First-principles data

Within r2SCAN+rVV10, Br-for-OH exchanged AlN(10-10) at 2.2 per nm², with one OH on each top Al and one H on each top N before the exchange (lateral cell area of 0.93 nm²) (remark: the starting surface has a lower form) is found to have a mean Bader charge (added Br bonded to 1 Al) of -0.79 e and a mean Br-Al bond length (added Br bonded to 1 Al) of 2.319 Å.

Within r2SCAN+rVV10, Ge(100) slab with S surface coverage of 9.4 atoms per square nanometre, built from the bare p(2×2) surface with buckled dimers (lateral cell area of 1.28 nm²) (remark: a rebuilt layer, which a real surface needn't reach) is found to have a mean Bader charge (added S bonded to 2 Ge) of -0.72 e and a mean S-Ge bond length (added S bonded to 2 Ge) of 2.243 Å.

TiSi2(C54)(001), rearranged from the bare surface, at 11.5 adsorbed I per nm² (lateral cell area of 1.57 nm²) was studied in r2SCAN+rVV10 (remark: a rebuilt layer, which a real surface needn't reach), where its mean Bader charge (added I bonded to 1 Si) equals -0.48 e and its mean I-Si bond length (added I bonded to 1 Si) equals 2.491 Å.

Pd(111) + 22.9 F/nm² (adsorbed on the bare surface) (lateral cell area of 0.79 nm²) was studied in r2SCAN+rVV10 (remark: a rebuilt layer, which a real surface needn't reach; r2SCAN+rVV10's magnetism here may be an artefact), where its mean Bader charge (added F bonded to 2 Pd) equals -0.58 e and its mean F-Pd bond length (added F bonded to 2 Pd) equals 2.011 Å.

Within r2SCAN+rVV10, initially adsorbate-free 4H-SiC(11-20) bearing 11.2 adsorbed HF per nm² (lateral cell area of 1.07 nm²) (remark: a rebuilt layer, which a real surface needn't reach) is found to have a mean Bader charge (added H bonded to 1 C) of 0.07 e and a mean H-C bond length (added H bonded to 1 C) of 1.094 Å.

initially bare rutile GeO2(110), after adsorbing 2.8 HF per nm² (1.07 nm² cell) was studied in r2SCAN+rVV10 (remark: sensitive to the slab's thickness), where its mean Bader charge (added H bonded to 1 O) equals 0.65 e and its mean H-O bond length (added H bonded to 1 O) equals 0.979 Å.

Within r2SCAN+rVV10, N/InP(110) with 4.1 N atoms nm⁻² adsorbed on the originally clean surface (lateral cell area of 1.47 nm²) (remark: a rebuilt layer, which a real surface needn't reach) is found to have a mean Bader charge (added N bonded to 2 P, with at least one of those over 0.6 Å above it) of -2.08 e and a mean N-P bond length (added N bonded to 2 P, with at least one of those over 0.6 Å above it) of 1.642 Å.

Within r2SCAN+rVV10, a rearranged form of hydroxylated hexagonal La2O3(0001), with OH, after replacing 7.5 OH per nm² by Br (1.20 nm² cell) (remark: a rebuilt layer, which a real surface needn't reach) is found to have a mean Bader charge (added Br bonded to 4 La, with at least one of those over 0.6 Å above it) of -0.77 e and a mean Br-La bond length (added Br bonded to 4 La, with at least one of those over 0.6 Å above it) of 3.295 Å.

Within r2SCAN+rVV10, Rh(111) + 4.0 Br/nm² (adsorbed on the bare surface) (lateral cell area of 0.75 nm²) (remark: r2SCAN+rVV10's magnetism here may be an artefact) is found to have a mean Bader charge (added Br bonded to 3 Rh, in an fcc hollow) of -0.30 e and a mean Br-Rh bond length (added Br bonded to 3 Rh, in an fcc hollow) of 2.556 Å.

Within r2SCAN+rVV10, initially bare rutile SnO2(110), after adsorbing 0.8 HF per nm² (1.29 nm² cell) (remark: sensitive to the slab's thickness) is found to have a mean Bader charge (added H bonded to 1 O) of 0.64 e and a mean H-O bond length (added H bonded to 1 O) of 0.979 Å.

Within r2SCAN+rVV10, Si(111)(2×2) + 1.3 I/nm², adsorbed on the bare adatom–rest-atom surface (lateral cell area of 1.53 nm²) (remark: a rebuilt layer, which a real surface needn't reach) is found to have a mean Bader charge (added I bonded to 1 Si) of -0.54 e and a mean I-Si bond length (added I bonded to 1 Si) of 2.485 Å.

O-precovered Ir(111)-(2×2) (¼ ML, fcc hollows) after F uptake of 7.9 per nm² (lateral cell area of 1.02 nm²) was studied in r2SCAN+rVV10 (remark: a rebuilt layer, which a real surface needn't reach), where its mean Bader charge (added F bonded to 1 Ir) equals -0.51 e and its mean F-Ir bond length (added F bonded to 1 Ir) equals 1.899 Å.

Within r2SCAN+rVV10, hydroxylated bixbyite Y2O3(111), with 3.1 bridging OH per nm², after replacing 1.0 OH per nm² by Br (lateral cell area of 1.94 nm²) is found to have a mean Bader charge (added Br bonded to 3 Y) of -0.80 e and a mean Br-Y bond length (added Br bonded to 3 Y) of 3.087 Å.

restructured clean m-ZrO2(001) after substituting 2 Br for each of 0.9 O atoms per nm² (lateral cell area of 1.07 nm²) was studied in r2SCAN+rVV10, where its mean Bader charge (added Br bonded to 2 Zr) equals -0.68 e and its mean Br-Zr bond length (added Br bonded to 2 Zr) equals 2.785 Å.

initially bare Ta(110), after adsorbing 19.6 O per nm² (0.92 nm² cell) was studied in r2SCAN+rVV10 (remark: a rebuilt layer, which a real surface needn't reach), where its mean Bader charge (added O bonded to 5 Ta, with at least one of those over 0.6 Å above it) equals -1.37 e and its mean O-Ta bond length (added O bonded to 5 Ta, with at least one of those over 0.6 Å above it) equals 2.143 Å.

restructured clean β-Si3N4(0001) after a surface uptake of 0.7 HF nm⁻² (lateral cell area of 1.50 nm²) was studied in r2SCAN+rVV10, where its mean Bader charge (added H bonded to 1 N) equals 0.41 e and its mean H-N bond length (added H bonded to 1 N) equals 1.015 Å.

Within r2SCAN+rVV10, Si0.5Ge0.5(100) with the buckled-dimer p(2×2) reconstruction, originally bare, with an adsorbed O density of 1.6 atoms nm⁻² (lateral cell area of 1.23 nm²) (remark: a rebuilt layer, which a real surface needn't reach; one random arrangement of the alloy) is found to have a mean Bader charge (added O bonded to 3 Si, with at least one of those over 0.6 Å above it) of -1.75 e and a mean O-Si bond length (added O bonded to 3 Si, with at least one of those over 0.6 Å above it) of 1.786 Å.